Simulation summary

Calculations on In3 S4 Ta1 [I-43m, no. 217] with r2SCAN meta-GGA yield a density ρ of 4.87 g cm⁻³, a formation energy ΔE_cp relative to the most competing phases of 187 meV atom⁻¹ and a cohesive energy of 4.04 eV per atom.

Calculations on a (100)-oriented surface of lithium orthoantimonate (Li3SbO4) [I-43m, no. 217] with r2SCAN meta-GGA yield a surface energy per unit area of 0.67 J m-2.

Experiment gives Zn2SiO4 (willemite, R-3) a band gap of 5.4 eV and a density of 4 g/cm³ (specific gravity). Calculations on zinc orthosilicate-IV with HSE06 hybrid DFT yield a theoretical minimum vertical gap between the valence and conduction bands of 4.61 eV, a density ρ of 4.53 g cm⁻³ and a formation energy ΔE_cp relative to the most competing phases of 54 meV atom⁻¹.

With HSE06 hybrid DFT, we obtain for Dy1 Na1 Se2 [R-3m, no. 166] (remark: 4f levels left out) a theoretical minimum vertical gap between the valence and conduction bands of 3.65 eV and a theoretical band-gap energy (incl. SOC) of 2.45 eV.

With r2SCAN+rVV10, we obtain for Ba2 N6 O6 Sr2 W3 Zr1 [C2, no. 5] a compression modulus of 166 GPa.

With HSE06 hybrid DFT, we obtain for Be1 Mg1 Te4 Zn2 [I-4, no. 82] a valence band complexity factor N_v*K* from HSE06 of 1.0, a smallest eigenvalue of the HSE06 hole effective mass tensor of 0.55 m_0, a HSE06 hole effective mass along the heaviest direction of 0.59 m_0, a HSE06 minimum direct VB1–VB2 splitting near the VBM of 0.04 eV, an assured HSE06 complexity factor for holes of 1.0 and an assured DOS mass m_d* for holes from HSE06 of 0.56 m_0.

Calculations on I12 Na1 Ru1 Sc6 [R3, no. 146] with r2SCAN+rVV10 (remark: the magnetic order is undecided) yield a magnetic moment per atom of 0.00 μ_B/atom.

With r2SCAN+rVV10, we obtain for a Vac_Te^0 center in Ca1 Ge1 Li2 Mg2 Te2 [R-3m, no. 166] a net moment change per monovacancy (ΔM_vac) of 0.00 Bohr magnetons.

Calculations on ZnBe2S3 [Cmc21] with HSE06 hybrid DFT yield a theoretical bandgap energy of 4.71 eV.

Experimentally, ZnMoO4 (P2/c) has a band gap of 3.22 eV (wolframite). Experimentally, ZnMoO4 (P-1) has a density of 4.34 g/cm³. Calculations on beta-zinc molybdenum oxide with HSE06 hybrid DFT yield a theoretical minimum vertical gap between the valence and conduction bands of 3.78 eV, a theoretical band-gap energy (incl. SOC) of 3.75 eV, a density ρ of 5.67 g cm⁻³ and a formation energy ΔE_cp relative to the most competing phases of 45 meV atom⁻¹.

With HSE06 hybrid DFT, we obtain for Ca2 Mn2 Nd2 O9 [P321, no. 150] a density ρ of 5.50 g cm⁻³ and a formation energy ΔE_cp relative to the most competing phases of 14 meV atom⁻¹.

With r2SCAN+rVV10, we obtain for Cd3ZnSe4 [P-43m] a theoretical bandgap energy of 1.17 eV.

With r2SCAN+rVV10, we obtain for a neutral Sb vacancy in Sc3SbSe6 [C2/m] a net moment change per monovacancy (ΔM_vac) of 0.00 Bohr magnetons.

With r2SCAN meta-GGA, we obtain for Co8 H64 In1 La7 Li16 [P-3m1, no. 164] an enthalpy of formation of -0.42 eV per atom.

Experimentally, Cu3Fe4V6O24 (lyonsite, Pnma) has a density of 4.215 g/cm³ (single crystal, calculated from X-ray cell). Calculations on beta-Cu3Fe4V6O24 with r2SCAN+U yield a density ρ of 3.99 g cm⁻³ and a formation energy ΔE_cp relative to the most competing phases of -2 meV atom⁻¹.

Calculations on Cd2 S8 Sn3 [R-3m, no. 166] with HSE06+D3 yield a magnetic moment per atom of 0.00 μ_B/atom.

Calculations on the (001) surface of AgCu2TaTe4 [P-42m] with r2SCAN+rVV10 (remark: may be polar) yield a surface energy per unit area of 0.58 J m-2.

With r2SCAN meta-GGA, we obtain for the (001) Nb2 O3 Ra1 surface [I4/mmm, no. 139] an E_vac − E_F of 1.09 eV.

With r2SCAN meta-GGA, we obtain for C2 Si1 Th1 [Cmce, no. 64] an atomic volume of 14.2 Å^3/atom.

In experiments on La2O2S (P-3m1), the density is 5.77 g/cm³. With r2SCAN+rVV10, we obtain for hexagonal lanthanum oxysulphide [P-3m1, no. 164] a density ρ of 5.77 g cm⁻³, a formation energy ΔE_cp relative to the most competing phases of -117 meV atom⁻¹ and a cohesive energy of 6.95 eV per atom.

Calculations on ScGeTe3 [R-3] with HSE06 hybrid DFT yield a theoretical minimum vertical gap between the valence and conduction bands of 1.56 eV and a theoretical band-gap energy (incl. SOC) of 0.83 eV.

With r2SCAN+U, we obtain for O8 Ti3 Zn2 [P4_332, no. 212] an enthalpy of formation of -2.83 eV per atom.

With r2SCAN meta-GGA, we obtain for Sn(SeO3)2 [Pa-3] an atomic volume of 15.5 Å^3/atom.

With r2SCAN meta-GGA, we obtain for La3Cu3P4 [R-3m] a magnetic moment per atom of 0.00 μ_B/atom.